* Ga3NPAs (space group P3m1): PET-OMat-S (machine-learned potential) compression modulus 79 GPa
* PtPdCoNi (space group Imma): PBEsol E_form -0.01 eV per atom
* CsRbBr2 (space group R-3m), at p = 3 GPa: PET-OMAD-S+D3(BJ) (machine-learned potential) volume 35.4 Å3/atom
* SrPbSn2O6 (space group Imm2): PBEsol compression modulus 153 GPa
* gray tin (Sn), +1% (110) biaxial strain, out-of-plane dimension fixed: LDA DOS near EF (about ±0.2 eV) 0.065 states/eV per atom, total energy per atom referenced to zero strain 2.256 meV/atom, mean biaxial stress (tension positive) 1.003 GPa
* MgFeNi2C (space group P4/mmm): MACE-MPA-0 (machine-learned potential) lowest zone-centre optic mode frequency (negative when imaginary) 106.6 cm-1
* Gd2Si2O7 (space group C2/m), at 20 GPa: HSE06 max. atomic spin moment ms 6.906 μ_B
* LiCo2IO6 (space group R3): LDA (remark: doubtful: it includes the strain energy of another functional's geometry) E_form -1.31 eV per atom